r2SCAN ΔSCF on r2SCAN+rVV10 geometries gives an O atom (bonded to S, and to Ru of the surface) of intact adsorbed SO2 on Ru(0001), with a quarter layer of O in hcp hollows (2×2) (coverage 0.99 per nm²) (remark: not checked against measurements) an O 1s BE shift (after adding the work function of the surface without adsorbates, reference: O attached to S in SO2 vapor) of -4.35 eV, an O 1s BE shift, initial-state part (adsorbate-free surface WF added, reference: O bonded to S in gas-phase SO2) of -0.46 eV and an O 1s BE shift due to final-state effects, referenced to O bound to S in SO2 vapor (WF of the adsorbate-free surface added to the BE) of -3.89 eV. r2SCAN ΔSCF predicts that an O atom (bonded to 3 Hf at 1.95 to 2.21 Å; 3.3 Å from the defect's centre; 4.3 Å into the amorphous HfO2 from the electrode's outer plane) at Cl on O's site (2.4 Å into the amorphous HfO2 from the electrode's outer plane) in a stack of a-HfO2 and a-SiO2 between two TiN(001) electrodes (+1.7 O/nm²) (remark: atoms' shifts narrowly missed their lab check; one small model of the interface; the stack has a lower, rebuilt form; includes a wider rearrangement of the stack) has a defect-induced shift in the O 1s binding energy of the same atom of 0.69 eV. r2SCAN ΔSCF on HSE06 geometries predicts that an O atom (bonded to 1 Si at 1.60 Å and 1 Ga at 1.82 Å with an angle of 126°; 2.5 Å from the defect's centre; 0.9 Å into the amorphous SiO2 from the interface at the Ga face (0001) of GaN) at a Ga dangling bond (backed by three N) with added OH (charge 0; 0.4 Å into the amorphous SiO2 from the interface at the Ga face (0001) of GaN) in a stack of SiO2 on the polar faces of GaN (remark: atoms' shifts narrowly missed their lab check; one small model of the interface) has a defect-induced shift in the O 1s binding energy of the same atom of -0.53 eV. LAK ΔSCF on r2SCAN geometries gives an O atom (neighbours Ga at 1.83 Å (which has 4 O), Ga at 1.89 Å (3 O), Zn at 1.98 Å (4 O); 2.81 Å from the defect) at interstitial H (charge -1; as H on metal; nearest metals Ga at 1.6 Å, Zn at 2.9 Å, Zn at 3.1 Å, Ga at 3.2 Å and Zn at 3.4 Å) in amorphous Ga-Zn-O with Ga:Zn = 1:2 (remark: not checked against measurements; a learned potential made the glass; usually not the lowest form at this charge; without the cell's charged background, about 0.2 eV higher per unit of positive charge) an oxygen 1s core-level binding energy minus its mean value in the film without defects of 0.10 eV.